First-principles data

an optimally tuned hybrid (PBE-based) gives Ca2SnO4 (calcium orthostannate) (Pbam) a tuned short-range exact-exchange mixing parameter of 25.1 % and a position variance ⟨r²⟩ − ⟨r⟩² of the tuning Wannier function of 1.05 Å².

DD-r2SCANH with spin-orbit coupling gives Se4SnSrZn (Ama2) a DD-r²SCANH direct–fundamental gap difference E_g,dir − E_g of 0.03 eV.